Sr2ZrTiO6 in I4/m was studied in r2SCAN meta-GGA, where its minimum Ti–O interatomic distance equals 1.96 Å, its minimum Zr–O interatomic distance equals 2.08 Å and its minimum Sr–O interatomic distance equals 2.62 Å.
HfTi₂Pd₄Sb₄ in I4̄2m (at 600 K) was studied in r2SCAN meta-GGA, where its median phonon mean free path for heat conduction equals 55 nm, its median phonon group velocity (heat-carrying modes) equals 2.2 km s⁻¹ and its median τph (heat carriers) equals 18 ps.
Within r2SCAN meta-GGA, CuZn2F6 in P21/c (at 300 K) is found to have a lattice heat conductivity of 2.8 W/(m·K), a phonon thermal conductivity of the isotopically pure crystal of 2.8 W/(m·K), a lattice contribution to the thermal conductivity with 100 nm grains of 2.4 W/(m·K), a lattice contribution to the thermal diffusivity of 0.94 mm²/s, a constant-volume heat capacity of 2.95 MJ/(m³ K) and an anharmonic phonon linewidth as a percentage of phonon frequency (weighted by heat capacity) of 5.2.
Holes in the valence band of MgZnSeS in R3m was studied in HSE06 with spin–orbit coupling, where its thermopower S with 1e+18 carriers/cm³ at 600 K equals 582 uV/K, its thermopower S with 1e+19 carriers/cm³ at 600 K equals 385 uV/K, its thermopower S with 1e+20 carriers/cm³ at 600 K equals 202 uV/K and its thermopower S with 1e+21 carriers/cm³ at 600 K equals 84 uV/K.